Simulation summary

crystal & system & theory & remark & result \\
\hline
amorphous Si3N4 film surface with NH2 and NH site densities of 4.3 and 4.3 nm⁻², respectively & HfCl4 adsorbed on a full inhibitor layer of butyltrihydroxysilane (bound by Si(nBu)(OH)3 + NH2* → SiC4H11O3* + NH3; 3.4 per nm²), less one molecule per cell,, supercell area 1.16 nm², p_gas = 10 Pa & transition-state theory on rev-vdW-DF2//r²SCAN+rVV10 & not checked against measurements; one patch of a glass that a learned potential made; the reference layer relaxed to a lower form; the slab has a lower form; with estimated vibrations & lg θ_eq for molecular adsorption at 250 °C, with no reactions considered -0.6 \\
amorphous SiO2 surface bearing 4.1 OH groups per nm² & MoO2Cl2 adsorbed on a full inhibitor layer of ethanol (bound by EtOH + OH* → C2H5O* + H2O; 3.4 per nm²), supercell area 1.45 nm², p_gas = 10 Pa & transition-state theory on rev-vdW-DF2//r²SCAN+rVV10 & not checked against measurements; one patch of a glass that a learned potential made; the slab has a lower form; with estimated vibrations & lg θ_eq for molecular adsorption at 400 °C, with no reactions considered -9.9 \\